Q: What does PBEsol give for a neutral vacancy on the sulfur sublattice (site 2 of 3) in a sheet of WSSe (27-site supercell) (remark: doubtful)?
A: The electron affinity is 4.42 eV.

Task: estimate the SevenNet-l3i5+D3(BJ) (machine-learned potential) result for In5GaSb6 (Cm, No. 8).
Answer: volume 34.0 Å³ per atom

Task: estimate the HSE06@PBE result for antimony at the zinc position in γ-zinc(II) chloride (substitution level 1/8).
Answer: computed widest gap near the Fermi level 2.034 eV, computed gap between filled and empty levels 1.632 eV, net spin moment of the cell 1 μB and largest spin moment on one atom 0.332 μB

Task: estimate the LDA result for the (010) surface of Fe2CoNi (Cm) (3.8 Å film).
Answer: density of states within about 0.2 eV of the Fermi level 1.256 states/eV per atom, spin polarisation near the Fermi level -70.00 % and largest spin moment on one atom 2.965 μB

Task: estimate the optB88-vdW result for MgCd2ZnS4 (P3m1, No. 156).
Answer: computed widest gap near the Fermi level 1.782 eV and computed gap between filled and empty levels 1.782 eV

Q: What does r2SCAN give for a neutral vacancy on the arsenic sublattice in B2AsSb (R3m, No. 160) (28-atom cell, chemical potentials of the pure elements) (remark: doubtful: it includes the strain energy of another functional's geometry)?
A: The formation energy is 5.54 eV.

Task: estimate the PBE result for a (0001) slab of SiSn (P-6m2, No. 187) (21.1 Å slab, dangling bonds saturated with H).
Answer: ionization energy 4.38 eV

Q: What does LDA give for a (1 0 0) slab of Al5P2As3 (I-4m2, No. 119) (t_film = 5.9 Å)?
A: The electron affinity is 5.17 eV.